Calculated properties

orthorhombic Be1 Ga2 O4 (Pnma)
functional: HSE06
lattice contribution to the a-axis thermal conductivity at 300 K (HSE06 + BTE): 6.79 W m-1 K-1
lattice thermal conductivity along the b axis at 300 K from the Boltzmann transport equation with HSE06: 10.46 W m-1 K-1
component of the lattice thermal conductivity tensor along c at 300 K (DFT-HSE06, BTE): 13.41 W m-1 K-1
phonon mean free path at which the normalized cumulative κL reaches 0.5 (BTE with HSE06, T = 300 K): 50.7 nm
κL,avg (300 K, isotopically pure, BTE, HSE06): 10.34 W m-1 K-1
4ph share of the total scattering rate of heat-carrying phonons at 300 K (HSE06 phonon BTE): 5.0 %